Simulation summary

Within r²SCAN+U, Mn3Cr4CmO12 [Im-3] is found to have an other spins edge below the valence band top of 0.94 eV and an other spins edge above the conduction band bottom of 0.91 eV.